When amorphous Al2O3/P2O5-doped SiO2 (7.8 mol% Al2O3 and 3.3 mol% P2O5) is calculated with r²SCAN+rVV10 (remark: a learned potential made the glass), the density is 2.284 g/cm³, the Young's modulus is 70.3 GPa, the average cation coordination number is 4.00, the average bond length is 1.630 Å and the formation energy relative to the pure elements is -2.94 eV atom⁻¹.